DFT results

Q: What does r2SCAN+D3(BJ) give for triclinic C4N5S3 (space group P-1)?
A: The average DOS within approximately ±0.4 eV of the Fermi level is 0.182 states/eV per atom.

Q: What does r²SCAN give for hexagonal TiNb2AlC2 (space group P63/mmc) (with the lattice vectors of TiMo2AlC2)?
A: The elastic constant C33 is 454.4 GPa, the elastic constant C44 is 194.5 GPa, the Poisson's ratio (Hill) is 0.237, the longitudinal wave velocity of the polycrystalline aggregate is 8.871 km s⁻¹, the polycrystalline transverse sound velocity is 5.205 km s⁻¹ and the θ_D from the mean sound velocity is 748.9 K.

Task: estimate the HSE06 result for Pb4Sn3S6Se (space group Cm) (-2% uniaxial strain along [010]).
Answer: atomic volume 26.3 Å3/atom

Q: What does HSE06@PBE give for 2H-LiTaS2 (space group P63/mmc) (-1.5% axial strain in the [1-100] direction)?
A: The calculated band-gap energy is 1.09 eV.

Task: estimate the MS-PBEl result for orthorhombic In2AgSb (space group Amm2) (remark: doubtful: it includes the strain energy of another functional's geometry).
Answer: formation energy 0.04 eV atom⁻¹

Task: estimate the LDA result for Ni5Cu (space group P-6m2) (-1.5% biaxial strain in the (0001) plane).
Answer: atomic volume 10.0 Å3/atom

Q: What does r²SCAN give for trigonal InGaAs2 (space group P3m1)?
A: The lowest Γ-point phonon frequency excluding acoustic modes (imaginary reported as negative) is 46.19 cm⁻¹.

Q: What does optB88-vdW give for orthorhombic Rb2I3BrF2 (space group Cmcm) (Amm2-ordered, unlike-pair fraction 50%) (remark: doubtful: it includes the strain energy of another functional's geometry)?
A: The relative energy E_rel (reference: I4mm ordering) is -3.435 meV per atom.

Task: estimate the HSE12 result for orthorhombic BeHgC2N4 (space group C222).
Answer: calculated minimum direct band gap 4.091 eV

Task: estimate the r²SCAN result for YCuS2 (space group R-3m).
Answer: formation energy -1.54 eV atom⁻¹

Task: estimate the PET-OMat-S (machine-learned potential) result for orthorhombic B3AlSb4 (space group Amm2).
Answer: bulk modulus B 74 GPa

Q: What does vdW-DF-cx give for rhombohedral MgCN2 (space group R-3m) (-3% strain along [0001], no Poisson relaxation)?
A: The calculated band-gap energy is 3.77 eV.

Q: What does PBEsol give for tetragonal Li2BaSiO4 (space group I-42m)?
A: The threshold energy for strong absorption (10 per micrometer) is 5.959 eV, the reflectivity R(λ = 589 nm) is 9.063 %, the n at 589 nm is 1.861, the extinction coefficient k at 589 nm is 0.000, the n at 193 nm is 2.427 and the extinction coefficient k at 193 nm is 0.269.

Task: estimate the PBEsol result for Pb2TaO4 (space group I4/mmm).
Answer: average DOS within approximately ±0.2 eV of the Fermi level 0.374 states/eV per atom

Task: estimate the LDA result for cubic Cr4AgHgSe8 (space group F-43m) (tetrahedral magnetic structure).
Answer: magnetic moment per atom 0.00 μB/atom

Task: estimate the HSE06 result for EuCa2Sn4 (space group Immm).
Answer: calculated band-gap energy 0.00 eV